First-principles data

Within r2SCAN+rVV10, Cu3LiSe3 in R-3m, #166 is found to have an E_f of -0.43 eV atom⁻¹.
In the lab, MgO4W (P2/c) shows a band gap of 4.06 eV (wolframite, direct, optical absorption). Within HSE06, wolframite-type MgO4W in P2/c, #13 is found to have a calculated band gap Eg of 4.87 eV.
BCaO4Y in Pnma, #62 was studied in r2SCAN, where its E_f equals -3.38 eV atom⁻¹.
Within r2SCAN, LiN2W in P6_3/mmc, #194 is found to have a shear modulus G of 90 GPa and a modulus of elasticity in tension of 231 GPa.